- O interstitial in low-density amorphous InGaZnO<sub>4</sub> (4.75 g/cm³), at a site where it rests at charge 0 as a peroxide ion, with O bonded to Zn at 1.95 Å, In at 2.15 Å, and O bonded to Zn at 2.12 Å, In at 2.29 Å, In at 2.31 Å: HSE06 (remark: a learned potential made the glass; not checked against measurements, and a related check on crystals missed; the RPA puts such levels lower in energy; one site in one model) transition level (0/-2) below E<sub>c</sub> 1.06 eV